Computed values

Compound & Symmetry & System & Functional & Remark & Result & observed \\
\hline
RaSr2PdO5 & Immm & [010] axis strained by +1.6%, remaining dimensions unchanged & r²SCAN & - & density of states N(E) averaged over approximately E_F ± 0.2 eV 0.228 states/eV per atom; elastic strain energy 2.196 meV atom⁻¹; stress along the uniaxial loading direction (positive for tension) 3.013 GPa & - \\
FePtNi4 & C2/m & - & MACE-MPA-0 (machine-learned potential) & - & bulk modulus 212 GPa & - \\
SrEu9Si6 & I4/m & - & PBE+U & - & highest spin moment of any atom 6.750 μ_B & - \\
AgCu2SbTe4 & I-42m & - & SevenNet-l3i5 (machine-learned potential) & - & cell volume per atom 30 Å³/atom & - \\
Mn5Ga2Ge & I-4m2 & - & r²SCAN & not the ground state & enthalpy of formation -0.1 eV/atom & - \\
NbRh2Zn & I4/mmm & - & PET-OMat-S (machine-learned potential) & - & arithmetic mean of the Voigt and Reuss shear moduli 70.01 GPa; E_Hill 188.4 GPa; C11 256.1 GPa; C12 160.7 GPa; C13 184.0 GPa; C33 264.8 GPa & - \\
Mn5FeAu2N2 & I4/mmm & - & PET-OMat-S (machine-learned potential) & - & arithmetic mean of the Voigt and Reuss shear moduli 56.63 GPa; E_Hill 149.3 GPa; C11 233.1 GPa; C12 103.2 GPa; C13 95.68 GPa; C33 188.0 GPa & - \\
nickel & R-3m & - & r²SCAN & - & speed of sound (longitudinal, polycrystalline) 6.186 km/s; polycrystalline shear wave velocity 3.357 km/s; Debye temperature from elastic wave velocities 508.4 K & Ni (Fm-3m): longitudinal speed of sound = 5480 m/s, transverse speed of sound = 3 km/s (isotropic), Debye temperature = 456 K (bulk) \\
CoSiPt4 & Cmmm & - & TM & - & cell volume per atom 14 Å³/atom & - \\
C2N2S3 & Pnma & at a pressure of 8 GPa & rVV10 & - & harmonic mean of the directional hole effective masses 1.675 m_0 & - \\
CeMn3B2 & P6/mmm & - & r²SCAN & doubtful & density of states N(E) averaged over approximately E_F ± 0.2 eV 0.709 states/eV per atom; spin polarization near E_F -58.44 %; highest spin moment of any atom 2.457 μ_B & - \\
CB4Cl6O & R3m & sheared by +4.5% between the [11-20] and [0001] axes & HSE06+D3 & - & calculated minimum direct band gap 5.459 eV; elastic strain energy 0.346 meV atom⁻¹; shear stress τ 0.106 GPa & - \\
Ni2CuSn & Fm-3m & [110] axis strained by +3%, remaining dimensions unchanged & r²SCAN & - & density of states N(E) averaged over approximately E_F ± 0.2 eV 0.541 states/eV per atom; average Fermi velocity 6.223 10⁵ m/s; elastic strain energy 9.013 meV atom⁻¹; stress along the uniaxial loading direction (positive for tension) 7.133 GPa & - \\
NiPtO4 & P-3m1 & - & HSE06 & - & electron band mass 1.12 m_0 & - \\
Ta2Au & C2/m & - & HISS & - & cell volume per atom 18 Å³/atom & - \\
C10H4Cl2N4Se4 & P21/c & - & r2SCAN+D3(BJ)-ATM & - & cell volume per atom 15 Å³/atom & - \\